Simulation summary

amorphous SiO2 with 1.4 free OH per nm², etch step (*O)SiF3 + HF(g) + HF(g) → *OH + HF(g) + SiF4(g) (HF breaking the last Si-O back bond, with a second HF as the proton's relay; once the site has reacted with 2 HF), at the Si that starts bonded to F at 1.56, F at 1.57, F at 1.58 and O at 1.59 Å, whose 1.59 Å bond breaks, 1.45 nm² cell by transition-state theory on r²SCAN+rVV10 (remark: this method missed its lab check on barriers; a lower path may exist; one patch of a glass that a learned potential made; one site of one small amorphous model; the barrier may be largely the molecule's release from another site; the surface is metastable, as it has a lower form) -> decadic logarithm of the barrier-crossing rate constant in s⁻¹ from the adsorbed state at 25 °C -9.7, decadic logarithm of the barrier-crossing rate constant in s⁻¹ from the adsorbed state at 250 °C -0.3, decadic logarithm of the barrier-crossing rate constant in s⁻¹ from the adsorbed state at 600 °C 4.8